K<sub>3</sub>Tl<sub>2</sub>InI<sub>6</sub> (potassium thallium indium iodide) (Cm)
functional: HSE06
mean distance from Tl to its 6 nearest neighbours: 3.560 Å
mean distance from In to its 6 nearest neighbours: 3.546 Å

NaTlFe<sub>2</sub>S<sub>4</sub> (sodium thallium iron sulfide) (Cm)
functional: r2SCAN
remark: not the ground state; doubtful
mean distance from Tl to its 6 nearest neighbours: 3.139 Å
mean distance from Na to its 6 nearest neighbours: 3.086 Å